[HSEsol] epsilon-FeSi (P213), +1.6% biaxial strain in the (001) plane (remark: doubtful: the k-points may have missed a band edge, or a crossing of bands): calculated energy gap = 1.40 eV [experiment: unstrained FeSi (B20, P213): band gap 0.06 eV (approximate value)]